We ran r2SCAN+rVV10 on GaMg2CuS4 (space group I-42m, no. 121) and found that its elongation of the equilibrium crystal habit is 1.09, its flatness of the equilibrium crystal habit is 1, its Wulff area ratio A_{hkl}/A_total for the dominant form is 51 %, its Wulff-averaged surface energy is 0.762 J m⁻², its formation energy of a 5 nm nanoparticle is -1.026 eV atom⁻¹ and its sphericity of the equilibrium crystal shape is 0.93.
When CuCo8Zr3 (space group R3m, no. 160) is calculated with DFT (r2SCAN), the elongation of the equilibrium crystal habit is 1, the flatness of the equilibrium crystal habit is 1.01, the Wulff-averaged surface energy is 2.30 J m⁻², the formation energy of a 5 nm nanoparticle is 0.066 eV atom⁻¹ and the sphericity of the equilibrium crystal shape is 0.98.